First-principles data

When monoclinic intermetallic Mg4Pd3Au2 (space group C2/m) is calculated with DFT-r2SCAN, the mean interband ε″ (800–2500 nm) is 34.